Simulation summary

compound; system; method; remark; transition-state level, with the zero of energy at the separated reactants [eV]; energy barrier with respect to the adsorbed state [eV]; change in transition-state energy on inhibition, inhibited minus uninhibited, most favourable site on each surface [eV]; ΔE_r for forming the adsorbed products from the non-interacting reactants [eV]; reaction energy to the fully separated products, referenced to the separated reactants [eV]
amorphous HfO2 with 6.7 OH per nm²; "reaction O-H* + HfCl4 → O-HfCl3* + HCl at a full inhibitor layer of FC6H4NH2 (bound by FC6H4NH2 + OH* → C6H5NF* + H2O; 3.3 per nm²), less one molecule per cell,, 1.19 nm² cell"; HSE06-D3(BJ)//r2SCAN+rVV10; "not checked against measurements; one patch of a glass that a learned potential made"; -1.22; 1.80; 0.54; -1.56; -1.48